Simulation summary

Formula & Symmetry & System & Theory & Remark & Result & measured \\
\hline
C$_{12}$H$_{12}$Se$_{4}$ & No. 12 & at a pressure of 4.5 GPa & HSE06+D3 & - & density 2.863 g/cm³; mean distance to the nearest neighbour 1.241 Å; mean distance from the Se site to its first shell of neighbours 1.847 Å & - \\
Al$_{3}$CuLiNiZr$_{3}$ & No. 190 & at a pressure of 12 GPa & HSE06 & - & computed band gap 0.00 eV & - \\
HfZr5GaSb2 & Amm2 & -1% biaxial strain in the (001) plane & PET-OMAD-S (machine-learned potential) & - & volume 21.0 Å³/atom & - \\
AuHfSiAs & No. 129 & - & LDA & - & computed band gap 0.00 eV & - \\
yttrium nickel aluminum germanide (Y$_{2}$NiAl$_{4}$Ge$_{2}$) & No. 139 & (110) in-plane biaxial strain of -1.2% & MS-B86bl & doubtful & density of states within about 0.2 eV of the Fermi level 0.353 states/eV per atom & - \\
TaWAl$_{6}$ intermetallic & No. 12 & - & GGA-PBEsol & - & density 7.150 g/cm³; mean distance to the nearest neighbour 2.690 Å; lattice constant a 9.193 Å; lattice constant b 3.865 Å; lattice constant c 7.552 Å; β of the conventional cell 114.2 ° & - \\
potassium sodium strontium chloride (KNaSr$_{2}$Cl$_{6}$) & No. 146 & - & LC-ωPBE & - & computed band gap 12.03 eV & - \\
TiCo$_{2}$Al$_{5}$ intermetallic & No. 139 & - & HSE12 & - & lowest optical phonon at the zone centre (negative if imaginary) 184.7 cm⁻¹ & - \\
BaMgZnBi$_{2}$ intermetallic & No. 36 & - & GGA-PBEsol & - & density of states within about 0.2 eV of the Fermi level 0.113 states/eV per atom & - \\
chlorine & No. 64 & at a pressure of 1.5 GPa & GW (G₀W₀@HSE06) & - & computed smallest direct gap 6.430 eV & - \\
SnSi$_{7}$C$_{8}$ & No. 160 & (0001) in-plane biaxial strain of -1% & GFN1-xTB (tight binding) & - & mean electron mass 0.81 m_e & - \\
Pt$_{2}$Ge$_{2}$TeSe & No. 4 & uniaxially strained by +1% along [010] & HSE06 & - & computed smallest direct gap 1.051 eV; energy relative to the unstrained cell 1.400 meV/atom; uniaxial stress, positive in tension 2.314 GPa & - \\
Mn3AlTe6 & Pm & at 3 GPa & r²SCAN & - & density of states within about 0.2 eV of the Fermi level 0.438 states/eV per atom; spin polarisation near the Fermi level 29.48 %; largest spin moment on one atom 3.649 μB & - \\
SbGaSe$_{2}$Te & No. 160 & at a pressure of 2 GPa & LDA & - & volume 23.7 Å³/atom & - \\
zirconium niobium selenide (ZrNbSe$_{4}$) & No. 10 & +3% [001] uniaxial strain, lateral dimensions fixed & LDA & - & density of states within about 0.2 eV of the Fermi level 0.498 states/eV per atom & - \\
copper dialuminide & No. 139 & - & LDA & doubtful: differences from other cells or methods may come from unequal k-meshes, smearings or other settings & elastic constant C11 173.4 GPa; elastic constant C12 90.24 GPa; elastic constant C13 63.54 GPa; elastic constant C33 184.4 GPa; elastic constant C44 -5.72 GPa & - \\
C$_{4}$H$_{24}$Cl$_{2}$N$_{8}$NiO$_{8}$Se$_{4}$ & No. 2 & - & r²SCAN+rVV10 & doubtful: it includes the strain energy of another functional's geometry & energy of formation -0.25 eV/atom & - \\
magnesium metasilicate perovskite & - & - & LDA & - & computed band gap 5.96 eV & MgSiO3 (enstatite, Pbca): band gap 8.8 eV (300 K, normal-incidence specular reflectance) \\
IrGe & P63mc & - & MVS & - & density of states within about 0.2 eV of the Fermi level 0.417 states/eV per atom; mean Fermi velocity 6.993 10⁵ m/s & - \\
In$_{3}$BP$_{4}$ & No. 166 & at a pressure of 6 GPa & MACE-MPA-0 (machine-learned potential) & - & volume 17.4 Å³/atom & - \\
magnesium cadmium mercury sulfide (Mg$_{4}$CdHgS$_{6}$) & No. 10 & - & optB88-vdW & - & mean electron mass 0.27 m_e & - \\
Ag3PTe4 & P-43m & - & GGA-PBEsol & - & bulk modulus 52 GPa & - \\
cadmium zinc telluride (CdZn$_{2}$Te$_{3}$) & No. 156 & - & GW (G₀W₀@PBE) & - & computed smallest direct gap 1.666 eV & - \\
PdAgZnAl intermetallic & No. 215 & - & BEEF-vdW & doubtful: it includes the strain energy of another functional's geometry & energy of formation -0.34 eV/atom & - \\
zirconium ruthenium silicide (ZrRuSi) & No. 189 & strained +2.4% in shear between [1$\bar{1}$00] and [0001] & GGA-PBEsol & - & density of states within about 0.2 eV of the Fermi level 0.464 states/eV per atom; energy relative to the unstrained cell 3.598 meV/atom; shear stress 3.082 GPa & - \\
ZnBa$_{3}$P$_{2}$O & No. 123 & at a pressure of 3 GPa & ωB97X & - & computed band gap 5.58 eV & - \\
strontium gold aluminum germanide (Sr$_{2}$Au$_{3}$AlGe$_{4}$) & No. 115 & - & GGA-PBEsol & - & energy of formation -0.54 eV/atom & - \\
Sn$_{2}$SeTe & - & nanosheet & GGA-PBEsol & - & ionization energy 4.11 eV & - \\
wadsleyite (Mg2SiO4) & Imma & +3.6% biaxial strain in the (001) plane & MS-PBEl & - & computed band gap 5.01 eV & unstrained Mg2SiO4 (forsterite, olivine, Pnma): band gap 8.8 eV (approximate) \\
TaSiC$_{2}$ & No. 156 & (0001)-plane biaxial strain: +1.6%, cell clamped out of plane & GGA-PBEsol & - & density of states within about 0.4 eV of the Fermi level 0.329 states/eV per atom; energy relative to the unstrained cell 9.282 meV/atom; mean in-plane stress, positive in tension 7.501 GPa & - \\
silver aluminum telluride & No. 33 & - & GGA-PBEsol & - & hole mass (harmonic mean over directions) 0.280 m_e; shear modulus (Hill average) 17.16 GPa; Young's modulus (Hill average) 46.14 GPa; Poisson's ratio (Hill average) 0.344; longitudinal speed of sound in a polycrystal 3.653 km/s & - \\
In$_{4}$Te$_{2}$SeS & No. 160 & (0001) in-plane biaxial strain of +2.25% & HSE06+D3 & - & computed smallest direct gap 0.647 eV; energy relative to the unstrained cell 7.163 meV/atom; mean in-plane stress, positive in tension 1.503 GPa & - \\